{"compound": "I4/mmm In(101) on P3121 Se(10-10)", "method": "r²SCAN+rVV10", "smallest cross-interface atomic separation [Å]": 2.62, "interfacial dipole [eV]": -1.08}
{"compound": "β-Al0.75Ga1.25O3/β-Al0.75In0.5Ga0.75O3 interface grown on β-Ga2O3(−201)", "method": "a dielectric-dependent hybrid + spin-orbit coupling", "remark": "this method failed a lab check: barrier for holes", "VBM of β-Al0.75Ga1.25O3 relative to β-Al0.75In0.5Ga0.75O3 [eV]": -0.403}
{"compound": "Fm-3m Mg2Sn(110) on Fd-3m Si(100), fit 4", "method": "r²SCAN+rVV10 with HSE06 band edges", "VBM of Mg2Sn relative to Si [eV]": 0.566, "CBM of Mg2Sn relative to Si [eV]": -0.509}
{"compound": "bilayer with LaOI on top of BiTeI", "method": "r²SCAN+rVV10", "E_bind [meV Å⁻²]": 9.77, "interlayer distance [Å]": 3.80, "interfacial dipole [eV]": -0.0314}